Calculated properties

formula & symmetry & theory & energy of formation [eV per atom] \\
\hline
SrCa2Zn & P4mm & DFT-r2SCAN & -0.10 \\